Simulation summary

formula & system & theory & remark & result \\
\hline
Pca2₁ Hf0.5Zr0.5O2 with 3.12% Co on cation sites, compensated by vacancies on 1.56% of O sites & zero stress, single Zr16Hf15CoO63 SQS cell, homogeneous polarization switching with polar and spacer layers interchanged & r2SCAN+rVV10 & not checked against measurements & polarization reversal barrier 56.7 meV per formula unit; energy of the switched state referenced to the as-built state, dopants staying on the same sites 18.8 meV per formula unit; spontaneous polarisation along c, taken as half the switched charge 50.7 μC/cm2 \\
Pca2₁ ZrO2 with 6.25% Gd on cation sites, compensated by vacancies on 1.56% of O sites & (001) film, 0% biaxial strain, Zr30Gd2O63 SQS cell, homogeneous polarization switching via the tetragonal phase & r2SCAN+rVV10 & not checked against measurements & polarization reversal barrier 28.3 meV per formula unit; energy of the switched state referenced to the as-built state, dopants staying on the same sites 16.4 meV per formula unit; spontaneous polarisation along c, taken as half the switched charge 47.6 μC/cm2 \\
polar orthorhombic Hf0.5Zr0.5O2 doped with 6.25% Al (cation-site basis) with both compensating (1.56%) and uncompensated (3.12%) vacancies on the O sites & zero stress, one Hf15Zr15Al2O61 SQS supercell, coherent switching, oxygen moving across the cation planes, Pbcm pathway & PBEsol & not checked against measurements & polarization reversal barrier 138.6 meV per formula unit; energy of the switched state referenced to the as-built state, dopants staying on the same sites 34.1 meV per formula unit; spontaneous polarisation along c, taken as half the switched charge 69.6 μC/cm2 \\
wurtzite-type AlN doped with beryllium on 8.33% of the cation sites and oxygen on 8.33% of the anion sites & fully relaxed, one Al44Be4N44O4 SQS, lowest unconstrained polarization switching pathway found for 48 f.u. & HSE06 on r2SCAN+rVV10 geometries & not checked against measurements & polarization reversal barrier 79.7 meV per formula unit \\